DFT results

crystal	case	method	remark	optical charge-transition level (-1 → -2) above E_V of m-HfO2 [eV]	relaxation energy after the vertical transition from charge -1 to -2 [eV]	optical charge-transition level (-2 → -1) above E_V of m-HfO2 [eV]	relaxation energy after the vertical transition from charge -2 to -1 [eV]	mass-weighted distortion ΔQ (-1/-2) [amu^½ Å]
O_i near the m-HfO2(001)/a-SiO2 interface	5.4 Å into the amorphous SiO2 from interface 2, bonded to 2 Si at charge 0, bonded to 2 Si at charge -2	HSE06	one site in one model; a metastable level; the defect moves or rebonds away from this site; not converged with the cell's size; this method missed its lab check	3.59	1.90	0.50	1.19	3.1